At the PBE-D3 level, potassium bound at the boron site in silica of chabazite topology with 0 Ge shows a host–guest binding energy for CO₂ of 43.0 kJ/mol, a mass density of 1.60 g/cm³ and a maximum diameter of a sphere that can diffuse through of 3.2 Å.